Computed values

| formula | method | computed band gap [eV] |
|---|---|---|
| cubic perovskite VCsF₃ | hybrid DFT (HSE06) | 4.9 |